DFT results

With r2SCAN+rVV10, we obtain for monoclinic rubidium actinium bismuth selenide (Rb3AcBi2Se6) (C2/m, #12) an electrons per atom (filled shells, Ac 5f) of 0.5, a band centre from the valence band top (filled shells, Ac 5f) of -2.57 eV, an electrons per atom (filled shells, Se 4p) of 4.8 and a band centre from the valence band top (filled shells, Se 4p) of -1.21 eV.

Calculations on CrFe2Pd9 (P4/mmm) with r2SCAN yield an electrons per atom (filled shells, Cr 3d) of 4.8, a band centre from the Fermi level (filled shells, Cr 3d) of -1.70 eV, an electrons per atom (filled shells, Fe 3d) of 6.3, a band centre from the Fermi level (filled shells, Fe 3d) of -4.04 eV, an electrons per atom (filled shells, Pd 4d) of 9.3 and a band centre from the Fermi level (filled shells, Pd 4d) of -2.92 eV.

Calculations on rhombohedral Sr-Mg-Pd compound Sr3MgPd8 (R3m, #160) with r2SCAN yield an electrons per atom (filled shells, Pd 4d) of 9.5 and a band centre from the Fermi level (filled shells, Pd 4d) of -2.60 eV.

With r2SCAN, we obtain for tetragonal cesium silver magnesium fluoride (Cs2AgMgF6) (P4/mmm, #123) an electrons per atom (filled shells, Cs 5p) of 5.9, a band centre from the valence band top (filled shells, Cs 5p) of -4.99 eV, an electrons per atom (filled shells, Ag 4d) of 9.3, a band centre from the valence band top (filled shells, Ag 4d) of -2.58 eV, an electrons per atom (filled shells, F 2p) of 5.8 and a band centre from the valence band top (filled shells, F 2p) of -2.14 eV.